KBa2IrO4 [I4/mmm] was studied in r2SCAN, where its average QTAIM atomic volume of K equals 17.0 Å^3, its average QTAIM atomic volume of Ba equals 23.8 Å^3, its average QTAIM atomic volume of Ir equals 20.8 Å^3 and its average QTAIM atomic volume of O equals 14.3 Å^3.
Within r2SCAN, Ca3Ga3NiSi2 [P-62m] is found to have an Im ε_inter at ħω = 3 eV of 16 and an Im ε_inter at ħω = 5 eV of 5.9.